First-principles data

Hf6CN5 (P2/m)
functional: r2SCAN
cell parameter a: 4.541 Å
lattice constant b: 4.541 Å
lattice parameter c: 7.199 Å

Zr2NiGe2 (C2/m), Pd substituting for Ni, 1 in 6
functional: r2SCAN
cell parameter a: 9.956 Å
lattice constant b: 3.975 Å
lattice parameter c: 9.716 Å
doped-site bond distance d_avg, averaged over the 4 nearest neighbours: 2.478 Å
change in average atomic volume: 1.198 %

CaIrSn (P31m), As substituting for Sn, 1 in 9
functional: r2SCAN
cell parameter a: 7.171 Å
lattice parameter c: 4.277 Å
doped-site bond distance d_avg, averaged over the 12 nearest neighbours: 3.045 Å
change in average atomic volume: -1.424 %

ordered In0.75Ga0.25As (Amm2), substitutional S on the As site (site 4 of 5), 1 out of 16
functional: r2SCAN
cell parameter a: 4.251 Å
lattice constant b: 16.98 Å
lattice parameter c: 12.02 Å
doped-site bond distance d_avg, averaged over the 4 nearest neighbours: 2.658 Å
change in average atomic volume: 0.555 %

ordered GaTe0.25Se0.25S0.5, two-dimensional structure
functional: PBEsol
cell parameter a: 3.754 Å
lattice constant b: 6.458 Å
separation of the outermost nuclei along the surface normal: 5.038 Å

Hf4NbC2N3 (Cm), substitutional H on the C site (site 1 of 2), 1 out of 6
functional: r2SCAN
cell parameter a: 10.16 Å
lattice constant b: 4.530 Å
lattice parameter c: 7.181 Å
doped-site bond distance d_avg, averaged over the 6 nearest neighbours: 2.295 Å
change in average atomic volume: -0.606 %

L12 Pt3In, substitutional Y on the In site, Y doping level: 25%
functional: r2SCAN
cell parameter a: 4.040 Å
doped-site bond distance d_avg, averaged over the 12 nearest neighbours: 2.880 Å
change in average atomic volume: 1.615 %

La2Cu2O5 (Cm)
functional: PBEsol
cell parameter a: 7.573 Å
lattice constant b: 16.11 Å
lattice parameter c: 5.296 Å

LaCu2Sb2 (Cmme), substitutional Pb on the Sb site (4-fold site), 1 out of 12
functional: r2SCAN
cell parameter a: 6.562 Å
lattice constant b: 6.544 Å
lattice parameter c: 10.26 Å
doped-site bond distance d_avg, averaged over the 4 nearest neighbours: 2.736 Å
change in average atomic volume: 0.313 %

HfNiAl5 (P4/mmm), substitutional Sc on the Hf site, 1 out of 4
functional: r2SCAN
cell parameter a: 4.104 Å
lattice parameter c: 6.628 Å
doped-site bond distance d_avg, averaged over the 12 nearest neighbours: 2.874 Å
change in average atomic volume: 0.201 %

rhombohedral LaCuO3, substitutional Mg on the La site, 1 out of 8
functional: PBEsol
cell parameter a: 5.431 Å
lattice parameter c: 13.07 Å
doped-site bond distance d_avg, averaged over the 9 nearest neighbours: 2.488 Å
change in average atomic volume: -1.202 %

Nb8Ir (Fmmm)
functional: r2SCAN
cell parameter a: 4.614 Å
lattice constant b: 9.827 Å
lattice parameter c: 13.83 Å
D_calc: 9.910 g/cc
mean NN distance: 2.792 Å
shortest interatomic contact: 2.782 Å